1. B substituting for Si at the coincidence interface of Si-terminated CoSi2(111) with Ti(0001), most stable site, one solute atom per 0.86 nm², matched at 7:12 surface cells, rotated by 10.9°, Ti strained by -2.2% and -2.2%: DFT (r2SCAN) (remark: an idealized interface, with no sites tried inside the Ti; the partner has distorted; the host has moments that may be an artifact; the interface was relaxed in a higher electronic state) distance between the boron solute and its closest cobalt neighbor 2.09 angstrom, distance between the boron solute and its closest titanium neighbor 2.28 angstrom, distance between the boron solute and its closest silicon neighbor 2.40 angstrom, Bader charge of the B solute -0.84 e, B solute Voronoi volume 10.1 Å³